Compound & Space group & System & Theory & Remark & Result \\
\hline
low-density amorphous InGaZnO4 (4.75 g/cm³) & - & Zn atom (bonded to 3 O at 1.86 to 1.90 Å), quenched structure 2, no defects & HSE06 on r2SCAN geometries & such values missed their lab check; a learned potential made the glass & quadrupole coupling C_Q of ⁶⁷Zn 53.4 MHz \\
the gas-phase dissociative ionization e⁻ + SiH3(dmae) → SiH3⁺ + dmae + 2 e⁻ & - & dmae: 2-dimethylaminoethoxo & PBE0-D3(BJ)//ωB97X-D3(BJ) & not checked against measurements & thermochemical threshold energy at 0 K 12.61 eV \\
rhombohedral InGaZnO4 (R3m) with F substituting for 2.78% of the O (1.4×10²¹ dopants per cm³) & - & crystal with Ga and Zn in separate layers, periodic array of neutral dopants, site beside 1 Ga and 3 Zn, at the undoped r2SCAN lattice, site symmetry m, no spin-orbit coupling & r²SCAN & not checked against measurements; another form is close in energy, and other methods may prefer it & Fermi level above the conduction band edge (undoped host with as many electrons in rigid bands) 1.338 eV; density of states at the Fermi level (undoped host with as many electrons in rigid bands) 2.1e+21 per eV per cm³ \\
a-SiN:H with 20 at.% H (Si44N62H26 model) & - & one He atom, at rest in the lowest-energy site of one cell, centered 2.98 Å from the nearest atom of the pristine glass, shortest contact He–H 2.98 Å & r2SCAN+rVV10 & the glass is a bond-switching model & Bader charge of He -0.01 e; largest displacement of an atom of the glass 0.02 Å; strain energy of the glass 0.00 eV \\
the reaction SiCl3OCH(CH3)2* → SiCl2OCH(CH3)2* + Cl* on Si-terminated C54-TiSi2(111) & - & - & rev-vdW-DF2 & not checked against measurements & reaction energy (each species adsorbed separately) -0.77 eV \\
triclinic ZrHfO4 & P-1 & P at an interstitial site, atomically ordered alloy & G₀W₀@r2SCAN + r2SCAN relaxation energies & a lower state may be missing; an unsure finite-size correction; the host's gap may be too narrow; not converged with the cell's size; not checked against measurements & transition level above valence band (+5/+3) 1.83 eV \\
OH surface species on an Al3Ti(110) slab with aluminum termination & - & - & rev-vdW-DF2 & this method missed its lab check & formation energy (against H2O(g) and H2(g)) -1.28 eV \\
CH3NCH2/Mo(321) & - & - & detailed balance with unit sticking on rev-vdW-DF2 & this method missed its lab check on binding energies & log10 of the desorption rate constant in s⁻¹ (200 °C) -10.4; log10 of the desorption rate constant in s⁻¹ (300 °C) -5.5; log10 of the desorption rate constant in s⁻¹ (400 °C) -2.2 \\